Calculations on SnGeO$_{2}$ in Cm, monoclinic with HSE06@PBE yield a calculated band gap of 2.41 eV. Calculations on TiSiC$_{2}$ in P3m1, trigonal with HSE06+D3(BJ) yield a calculated band gap of 1.91 eV.